rev-vdW-DF2 predicts that the decomposition of adsorbed SiClOH to adsorbed SiOH and adsorbed Cl on the silicon-terminated (10-11) face of hexagonal MoSi2 has a Si-Cl distance in the transition state (breaking bond) of 2.29 Å, a magnitude of the transition state's imaginary frequency (rigid slab) of 102 cm-1, a net Bader charge on the adsorbate in the transition state of -0.31 e and a zero-point correction to the forward barrier of -0.04 eV. rev-vdW-DF2 predicts that SiHCl3(a) → SiHCl2(a) + Cl(a) on the Si-terminated (110) face of Mo3Si (remark: DFT didn't follow the whole path) has a Si-Cl distance in the transition state (breaking bond) of 2.04 Å, a magnitude of the transition state's imaginary frequency (rigid slab) of 37 cm-1, a net Bader charge on the adsorbate in the transition state of -0.08 e and a zero-point correction to the forward barrier of 0.00 eV. rev-vdW-DF2 predicts that the reaction SiHCl2* → SiHCl* + Cl* on Ni/Si-terminated NiSi(111) has a Si-Cl distance in the transition state (breaking bond) of 2.90 Å, a magnitude of the transition state's imaginary frequency (rigid slab) of 88 cm-1, a net Bader charge on the adsorbate in the transition state of -0.37 e and a zero-point correction to the forward barrier of -0.03 eV. rev-vdW-DF2 gives SiClF2(a) → SiF2(a) + Cl(a) on the Si-terminated (10-12) face of TaSi2 a Si-Cl distance in the transition state (breaking bond) of 2.52 Å, a magnitude of the transition state's imaginary frequency (rigid slab) of 84 cm-1, a net Bader charge on the adsorbate in the transition state of -0.67 e and a zero-point correction to the forward barrier of -0.02 eV. rev-vdW-DF2 gives the reaction SiCl2* → SiCl* + Cl* on Ru/Si-terminated CsCl-type RuSi(110) a Si-Cl distance in the transition state (breaking bond) of 2.58 Å, a magnitude of the transition state's imaginary frequency (rigid slab) of 67 cm-1, a net Bader charge on the adsorbate in the transition state of -0.03 e and a zero-point correction to the forward barrier of -0.02 eV. rev-vdW-DF2 gives SiH2Cl(a) → SiH2(a) + Cl(a) on the Si-terminated (110) face of Mo5Si3 a Si-Cl distance in the transition state (breaking bond) of 2.54 Å, a magnitude of the transition state's imaginary frequency (rigid slab) of 49 cm-1, a net Bader charge on the adsorbate in the transition state of -0.47 e and a zero-point correction to the forward barrier of -0.03 eV. rev-vdW-DF2 predicts that the reaction SiCl2N(CH3)2* → SiClN(CH3)2* + Cl* on Si/Ti-terminated C54-TiSi2(131) (axes a < b < c) (remark: a reactant or product has no intact minimum) has a Si-Cl distance in the transition state (breaking bond) of 2.70 Å, a magnitude of the transition state's imaginary frequency (rigid slab) of 97 cm-1, a net Bader charge on the adsorbate in the transition state of -0.78 e and a zero-point correction to the forward barrier of -0.01 eV. rev-vdW-DF2 predicts that SiCl2F* dissociation to SiClF* + Cl* on the CoSi(100) surface exposing both Co and Si has a Si-Cl distance in the transition state (breaking bond) of 2.68 Å, a magnitude of the transition state's imaginary frequency (rigid slab) of 82 cm-1, a net Bader charge on the adsorbate in the transition state of -0.38 e and a zero-point correction to the forward barrier of -0.01 eV. rev-vdW-DF2 predicts that the reaction SiClN(CH3)2(a) → SiN(CH3)2(a) + Cl(a) on δ-Ni2Si(100), Ni termination, b < a < c axis convention has a Si-Cl distance in the transition state (breaking bond) of 2.60 Å, a magnitude of the transition state's imaginary frequency (rigid slab) of 84 cm-1, a net Bader charge on the adsorbate in the transition state of 0.16 e and a zero-point correction to the forward barrier of -0.04 eV. rev-vdW-DF2 gives SiHCl* → SiH* + Cl* on Mo(110) (remark: the barrier may be far too high, as the path may not begin at the reactant's lowest pose) a Si-Cl distance in the transition state (breaking bond) of 2.41 Å, a magnitude of the transition state's imaginary frequency (rigid slab) of 78 cm-1, a net Bader charge on the adsorbate in the transition state of -0.67 e and a zero-point correction to the forward barrier of -0.01 eV. rev-vdW-DF2 predicts that the SiCl_ads → Cl_ads + Si_ads step on the Si-terminated CoSi2(111) surface has a Si-Cl distance in the transition state (breaking bond) of 3.12 Å, a magnitude of the transition state's imaginary frequency (rigid slab) of 93 cm-1, a net Bader charge on the adsorbate in the transition state of -0.42 e and a zero-point correction to the forward barrier of -0.03 eV. rev-vdW-DF2 gives the SiCl3CH3* → SiCl2CH3* + Cl* step on the Si-terminated RhSi(011) slab (MnP prototype, axes b < a < c) a Si-Cl distance in the transition state (breaking bond) of 2.43 Å, a magnitude of the transition state's imaginary frequency (rigid slab) of 134 cm-1, a net Bader charge on the adsorbate in the transition state of -0.33 e and a zero-point correction to the forward barrier of -0.03 eV.